Task: estimate the r²SCAN result for a substitutional lead impurity at the scandium site (Pb_Sc) in O12Sc6Te (space group #148) (sublattice concentration 1/12) (remark: doubtful: the cell isn't fully relaxed).
Answer: substitution energy 8.3 eV